Simulation summary

## pristine Ru(0001), C atom (in C2H5Zn; bonded to 2 H, C and Zn) of the adsorbed product of the step ZnEt2 → ZnEt* + Et*, surface coverage 0.99 nm⁻²
r2SCAN ΔSCF on r2SCAN+rVV10 geometries results
remark: its lab check passed, but had no case like this; the product may have lower forms; a charge-transfer final state, so the main line may lie higher
core-level C 1s binding energy (from the Fermi level, calibrated to one measured line): 282.94 eV